compound	space group	system	functional	result
SrCa4O5	C2/m	-	Boltzmann equation in r2SCAN	share of the lattice thermal conductivity that is tunnelling between modes at 600 K by the Boltzmann equation in r2SCAN 14.77 %; ratio of the best direction's lattice thermal conductivity to the worst's at 600 K by the Boltzmann equation in r2SCAN 1.59; lattice thermal conductivity in its worst direction at 600 K by the Boltzmann equation in r2SCAN 2.88 W/(m K); mean width of the phonons, as a share of their frequency, at 600 K by the Boltzmann equation in r2SCAN 5.01 %; mean lattice thermal conductivity in r2SCAN at 600 K 3.79 W/(m K)
La$_{2}$Al$_{2}$Ge$_{3}$ (lanthanum aluminum germanide)	C2/m	-	DFT-r2SCAN	volume 23.9 Å³/atom
FeV2O6	C2/c	-	r2SCAN+U with independent particles and r2SCAN+U's gap	spread of the onset of absorption between polarisations 0.03 eV; electronic permittivity by independent particles 5.45; absorption coefficient at 589 nm 3.48 per μm; limiting solar efficiency of a film 50 nm thick 11.2 %
Ag$_{2}$ZnSiS$_{4}$	Pc	-	G₀W₀@r2SCAN	complexity factor of the electrons by G0W0 1; electron mass by G0W0, in the lightest direction 0.20 mₑ; electron mass by G0W0, in the heaviest direction 0.23 mₑ; assured complexity factor of the electrons by G0W0 1; assured density-of-states mass of the electrons by G0W0 0.21 mₑ
Zn$_{3}$Zr$_{2}$O$_{7}$ (zinc zirconium oxide)	Cmc2$_{1}$	(100) surface plane	DFT-r2SCAN	ionization energy 6.46 eV
Zn$_{3}$BeTe$_{4}$ (zinc beryllium telluride)	I-42m	-	HSE06 with spin-orbit coupling where it matters, at 300 K	density-of-states mass of the holes in HSE06 0.57 mₑ
Ra$_{3}$Ru$_{2}$O$_{9}$ (radium ruthenium oxide)	R-3c	-	DFT-HSE06	computed band gap 1.02 eV
Cd$_{2}$TeSe	P-4m2	-	r2SCAN+rVV10	bulk modulus 48 GPa